When SrMg2Sb2 (space group P-3m1) is calculated with r²SCAN+rVV10, the bulk modulus K is 43 GPa.
When Hf15SiO32 (space group P1, no. 1) is calculated with HSE06, the calculated density is 9.73 g/cm³ and the energy above the lowest-energy combination of other phases is 53 meV per atom.
When CdInAsS (space group R3m, no. 160) is calculated with HSE06, the calculated min. direct gap is 0.87 eV and the calculated electronic band gap Eg with SOC included is 0.74 eV.
We ran r2SCAN on Zr3TaSi2 (space group Fmm2) and found that its calculated density is 7.70 g/cm³, its energy above the lowest-energy combination of other phases is 44 meV per atom, its cohesive energy Ec is 6.49 eV/atom and its electronic density of states at the Fermi level N(EF) is 0.41 per eV per atom.
We ran derived from the RPA on formation and cohesion (on r²SCAN's orbitals) on HfTiNi2H6 (space group Amm2, no. 38) and found that its RPA-calculated energy of formation per atom of hydrogen is -0.465 eV.
We ran HSE06 on CaIn2F4 (space group I4/mmm, no. 139) and found that its calculated band gap is 1.9 eV.
When a C22F14(001) slab (space group C2/m, no. 12) is calculated with r²SCAN+rVV10, the surface energy per unit area is 0.1 J/m2.
We ran r2SCAN on Al2TeS2 (space group Cc, no. 9) and found that its calculated density is 3.23 g/cm³, its energy above the lowest-energy combination of other phases is 76 meV per atom and its cohesive energy Ec is 4.03 eV/atom.
We ran r²SCAN+rVV10 on K6MgTe4 (space group P63mc, no. 186) and found that its enthalpy of formation is -1.2 eV/atom.
When KCa5Mg5AlSi12O36 (space group C2, no. 5) is calculated with r2SCAN, the net magnetic moment μ is 0.0 μB/atom.
We ran r2SCAN on Sr3Ni2H9 (space group I4/mmm) and found that its average energy required to remove all H2 is 1.57 eV per molecule and its relative mass loss Δm/m0 on full H2 removal is 2.33 %.
We ran r²SCAN+rVV10 on Cu2ZnSiTe4 (space group I-4) and found that its modulus of rigidity (G) is 28.3 GPa and its E-modulus is 73.3 GPa.
When Mg3NiO4 (space group Pm-3m, no. 221) is calculated with r²SCANh, the calculated min. direct gap is 4.71 eV, the calculated density is 4.45 g/cm³ and the energy above the lowest-energy combination of other phases is -7 meV per atom.
We ran r2SCAN on a Gd2Co2Al(013) slab (space group Immm, no. 71) and found that its vacuum work function is 3.5 eV.
We ran HSE06 on VSe4I (space group C2/c, no. 15) and found that its calculated band gap is 0.0 eV.
When alpha-MnB2O4 is calculated with r²SCAN+U, the bulk modulus K is 176 GPa.
We ran r2SCAN on a TaVNi(102) slab (space group Amm2, no. 38) (spin-restricted) and found that its surface energy per unit area is 3.0 J/m2.
When Ca5Ga2N4 (space group Cmce, no. 64) is calculated with r2SCAN, the bulk modulus K is 75 GPa.
When an Al2IrO6(10-11) slab (space group P321, no. 150) is calculated with r2SCAN, the surface energy per unit area is 1.3 J/m2.
When Mn2SbO2(AsO4) (space group Pnma, no. 62) is calculated with HSE06, the calculated min. direct gap is 3.64 eV and the calculated density is 4.78 g/cm³.
When C14 Laves phase TaFe2 is calculated with r²SCAN+DMFT at 600 K with a fixed double counting, the spectral weight on magnetic ions normalised to the total at the poorer edge of the DMFT energy gap, assigned 0 if there is no gap or a broad band sets it is 0.00 %.
When Sr2La2O5 (space group Cmce, no. 64) is calculated with HSE06, the calculated band gap is 5.0 eV.
When SrAlIO6 (space group P-31c, no. 163) is calculated with r2SCAN, the calculated band gap is 3.8 eV.
Experiment gives ZnF2 (P42/mnm) a cohesive energy of 244.8 kcal/mol (298 K, atomization enthalpy). When rutile ZnF2 (space group P42/mnm) is calculated with AFQMC on cohesion (with the RPA's size correction), the atomisation energy per atom calculated with AFQMC is 3.648 eV/atom and the relative correlation contribution to the cohesive energy is 27 %.
We ran r2SCAN on MgTi3N4 (space group Cmmm, no. 65) and found that its modulus of rigidity (G) is 200 GPa and its E-modulus is 478 GPa.
We ran r2SCAN on a CePd2GaSi(111) slab (space group P4/nmm, no. 129) and found that its vacuum work function is 4.0 eV.
When ScTi2Ga4 (space group I4/mmm) is calculated with r2SCAN, the calculated density is 5.92 g/cm³, the energy above the lowest-energy combination of other phases is -7 meV per atom, the cohesive energy Ec is 4.11 eV/atom and the electronic density of states at the Fermi level N(EF) is 0.49 per eV per atom.
When Ni3VTe4 (space group P-3m1, no. 164) is calculated with r2SCAN, the net magnetic moment μ is 0.2 μB/atom.
We ran r2SCAN on Mg3Ag7Hg2 (space group C2/m) and found that its average volume per atom is 18 Å^3/atom.
We ran r²SCAN+rVV10 on C2H6SeSCl2 (space group P21, no. 4) and found that its enthalpy of formation is -0.3 eV/atom.
We ran PBEsol on delta-NbNi3 and found that its ω_log is 20.4 meV and its λ⟨ω²⟩ is 139 meV².
When Ni3FeS4 (space group C2/m, no. 12) is calculated with r2SCAN, the average volume per atom is 14 Å^3/atom.